DFT results

Crystal; Symmetry; System; Functional; Remark; Lowest q = 0 optical phonon frequency ν_opt (minus sign if imaginary) [cm^-1]
HfTaGe; #129; -; PET-OMat-S (machine-learned potential); -; 87.39
Rh4CoAl5; #123; -; SevenNet-0 (machine-learned potential); -; 58.62
SrCaS2O8; R-3; -; SevenNet-l3i5 (machine-learned potential); -; 43.48
KCuZnO2; C2/m; -; MACE-MPA-0 (machine-learned potential); -; 57.22
WPd9Au2; #139; -; MACE-MPA-0 (machine-learned potential); -; 52.37
IrGe2; Fm-3m; -; DFT (PBEsol); -; 169.9
BaRhPb3; I4mm; -; PET-OMat-S (machine-learned potential); -; 46.96
C2H2N6O4; #14; at 1.5 GPa; rVV10; -; 44.90
K3WO4F; #215; -; PET-OMat-S (machine-learned potential); -; 77.50
HfPdMn; #107; -; PET-OMat-S (machine-learned potential); not the ground state; 129.9
ZrCo7; #225; -; PET-OMat-S (machine-learned potential); -; 53.26
ordered CaSe0.8Te0.2; #87; -; PET-OMAD-S+D3(BJ) (machine-learned potential); -; 70.33
C2H6N10S2; #2; -; PET-OMat-S+D3(BJ) (machine-learned potential); -; 96.39
Zr2Cu3AgSn4; #21; -; PET-OMAD-S (machine-learned potential); -; -29.03
Au6In2SnSb; #25; -; PET-OMat-S (machine-learned potential); -; -42.85
ScPd2Ga4; #166; -; DFT (PBEsol); -; 74.98